DFT results

* CrB-type CaSi (Cmcm), (001) surface, 7.7 Å film: PBE+D3(BJ) surface energy γ 1.1 J m⁻²
* cubic CdS (110) (F-43m), 4.2 Å thin film: PW91 (remark: doubtful: it includes the strain energy of another functional's geometry) surface energy γ 0.3 J m⁻²
* NaSbZn (100) (P4/nmm), 8.8 Å thin film: DFT-LDA surface energy γ 0.6 J m⁻²
* Si2CGe (R3m), (11-20) surface, 3.5 Å film: GGA-PBE (remark: doubtful: it includes the strain energy of another functional's geometry) surface energy γ 0.8 J m⁻²
* Al3As5GaIn (100) (Imm2), 6.1 Å thin film: GGA-PBEsol surface energy γ 0.8 J m⁻²
* CoPtGeSi (Pmc21), (010) surface, 18.1 Å film: r²SCAN+rVV10 (remark: doubtful: it includes the strain energy of another functional's geometry) surface energy γ 2.2 J m⁻²
* InN4Sc2Y (100) (I4/mmm), 4.6 Å thin film: GGA-PBEsol surface energy γ 1.0 J m⁻²
* TlSe-type InTe2Tl (101), 5.4 Å thin film: DFT-LDA surface energy γ 0.3 J m⁻²